Simulation summary

When Ga5P2As2Sb (Imm2, #44) is calculated with r²SCAN, the longitudinal acoustic velocity (polycrystalline average) is 5.246 km s⁻¹, the polycrystalline transverse sound velocity is 3.082 km s⁻¹ and the Debye characteristic temperature from elastic data is 358.5 K.

We ran GGA-PBEsol on Ni4CuAgAl6 (C2/m) and found that its longitudinal acoustic velocity (polycrystalline average) is 6.191 km s⁻¹, its polycrystalline transverse sound velocity is 3.174 km s⁻¹ and its Debye characteristic temperature from elastic data is 455.2 K.

We ran PET-OMAD-S (machine-learned potential) on the V-Mo compound VMo (Fd-3m, #227) and found that its longitudinal acoustic velocity (polycrystalline average) is 5.804 km s⁻¹, its polycrystalline transverse sound velocity is 2.564 km s⁻¹ and its Debye characteristic temperature from elastic data is 356.7 K.

We ran GGA-PBEsol on CsKPb2O3 (cesium potassium lead oxide) (C2, #5) and found that its longitudinal acoustic velocity (polycrystalline average) is 2.289 km s⁻¹, its polycrystalline transverse sound velocity is 1.257 km s⁻¹ and its Debye characteristic temperature from elastic data is 144.4 K.

When K3TlBr4 (potassium thallium bromide) (Pm-3m, #221) is calculated with r²SCAN, the longitudinal acoustic velocity (polycrystalline average) is 2.757 km s⁻¹, the polycrystalline transverse sound velocity is 1.487 km s⁻¹ and the Debye characteristic temperature from elastic data is 149.1 K.

We ran r²SCAN on L12 Pd3Sn (Pm-3m, #221) and found that its longitudinal acoustic velocity (polycrystalline average) is 4.706 km s⁻¹, its polycrystalline transverse sound velocity is 2.339 km s⁻¹ and its Debye characteristic temperature from elastic data is 309.6 K.

When ZrTiV2N2 (zirconium titanium vanadium nitride) (Pm, #6) is calculated with GGA-PBEsol, the longitudinal acoustic velocity (polycrystalline average) is 7.669 km s⁻¹, the polycrystalline transverse sound velocity is 4.206 km s⁻¹ and the Debye characteristic temperature from elastic data is 611.6 K.

We ran GGA-PBEsol on the Sc-Nb-Pt-Ni compound Sc2NbPt6Ni3 (C2/m, #12) and found that its longitudinal acoustic velocity (polycrystalline average) is 5.036 km s⁻¹, its polycrystalline transverse sound velocity is 2.739 km s⁻¹ and its Debye characteristic temperature from elastic data is 374.1 K.